Simulation summary

crystal & space group & functional & result \\
\hline
PbBi2F8 & C2/m & r²SCAN shifted to the HSE06 gap & n(0) 1.83; ε$_{∞}$ 3.35; RI at 589 nm 1.86; optical anisotropy Δn in the long-wavelength limit 0.030; birefringence at a wavelength of 589 nm 0.029; Abbe's number 39 \\
NaSr2AlAs3 & C2/m & r²SCAN+rVV10 shifted to the HSE06 gap & n(0) 2.83; ε$_{∞}$ 7.98; RI at 589 nm 3.23; optical anisotropy Δn in the long-wavelength limit 0.197; birefringence at a wavelength of 589 nm 0.356; direct absorption onset at α = 1 μm⁻¹ 1.66 eV \\
TaCrRa$_{2}$O$_{6}$ & Fm-3m & r²SCAN+U shifted to the HSE06 gap & n(0) 2.15; ε$_{∞}$ 4.60; RI at 589 nm 2.20; Abbe's number 32; direct absorption onset at α = 1 μm⁻¹ 4.51 eV; theoretical blueshift of the absorption onset from the bandgap 0.39 eV \\
GdGe₃H₂K₃O₁₀ & Pnma & r²SCAN shifted to the HSE06 gap & n(0) 1.63; ε$_{∞}$ 2.67; RI at 589 nm 1.65; optical anisotropy Δn in the long-wavelength limit 0.036; birefringence at a wavelength of 589 nm 0.038; Abbe's number 53 \\
MgGaF5 & Immm & r²SCAN shifted to the HSE06 gap & n(0) 1.39; ε$_{∞}$ 1.94; RI at 589 nm 1.40; optical anisotropy Δn in the long-wavelength limit 0.011; birefringence at a wavelength of 589 nm 0.011; Abbe's number 110 \\
CdBa$_{2}$Br$_{6}$ & P2$_{1}$/c & r²SCAN+rVV10 shifted to the HSE06 gap & n(0) 1.90; ε$_{∞}$ 3.60; RI at 589 nm 1.94; optical anisotropy Δn in the long-wavelength limit 0.021; birefringence at a wavelength of 589 nm 0.022; Abbe's number 30 \\
Rh$_{4}$La$_{4}$O$_{11}$ & Pm & r²SCAN shifted to the HSE06 gap & n(0) 5.00; ε$_{∞}$ 25.0; RI at 589 nm 2.94; optical anisotropy Δn in the long-wavelength limit 4.377; birefringence at a wavelength of 589 nm 1.086; direct absorption onset at α = 1 μm⁻¹ 0.52 eV \\
ilmenite-type MnCoO$_{3}$ & - & r²SCAN+U shifted to the HSE06 gap & n(0) 2.59; ε$_{∞}$ 6.69; RI at 589 nm 2.91; optical anisotropy Δn in the long-wavelength limit 0.095; birefringence at a wavelength of 589 nm 0.198; direct absorption onset at α = 1 μm⁻¹ 2.35 eV \\
RbZr2(AsO4)3 & R-3c & r²SCAN shifted to the HSE06 gap & n(0) 1.69; ε$_{∞}$ 2.87; RI at 589 nm 1.72; optical anisotropy Δn in the long-wavelength limit 0.025; birefringence at a wavelength of 589 nm 0.026; Abbe's number 45 \\
DyPbKBr$_{6}$ & P-31c & r²SCAN+rVV10 shifted to the HSE06 gap & n(0) 1.88; ε$_{∞}$ 3.55; RI at 589 nm 1.94; optical anisotropy Δn in the long-wavelength limit 0.050; birefringence at a wavelength of 589 nm 0.059; Abbe's number 22 \\
C$_{12}$H$_{15}$NO & P2$_{1}$ & r²SCAN+rVV10 shifted to the HSE06 gap & n(0) 1.65; ε$_{∞}$ 2.72; RI at 589 nm 1.67; optical anisotropy Δn in the long-wavelength limit 0.104; birefringence at a wavelength of 589 nm 0.115; Abbe's number 51 \\
Sc$_{3}$HoLi$_{4}$Se$_{8}$ & R-3m & r²SCAN shifted to the HSE06 gap & n(0) 2.59; ε$_{∞}$ 6.70; RI at 589 nm 2.84; optical anisotropy Δn in the long-wavelength limit 0.164; birefringence at a wavelength of 589 nm 0.263; direct absorption onset at α = 1 μm⁻¹ 2.95 eV \\